At the PBE+D3(BJ) level, cubic CdP$_2$ [Pa-3] (remark: doubtful: it includes the strain energy of another functional's geometry) shows a relative energy vs. the P43212 polymorph of 290.2 meV atom⁻¹.

At the Tersoff (force field) level, diamond-cubic Ge [Fd-3m] shows a relative energy vs. the P43212 polymorph of -484.7 meV atom⁻¹.

According to BKS (force field), hexagonal SiO$_2$ [P6$_2$22] has a relative energy vs. the P43212 polymorph of -45.38 meV atom⁻¹.